Calculated properties

Crystal	Method	Remark	Energy of substitutional Li relative to the lowest-energy Li configuration there [eV]	Excess energy of the Li_Rh–V_Rh defect complex over the most favorable Li state there [eV]	Energy of the Li interstitial/interstitialcy relative to the lowest-energy Li configuration there [eV]
bulk diffusion of Li in Rh	PBEsol	the same calculation in r2SCAN missed its lab check	0.00	2.03	3.23